C15 ScAl2 [Fd-3m, No. 227], in the UAl2 lattice / DFT-PBEsol / lowest optical phonon frequency at Γ (imaginary shown as negative): 153.1 1/cm
Ba4AsTe2Br [I4/mmm, No. 139] / PET-OMAD-S+D3(BJ) (machine-learned potential) / lowest optical phonon frequency at Γ (imaginary shown as negative): 41.39 1/cm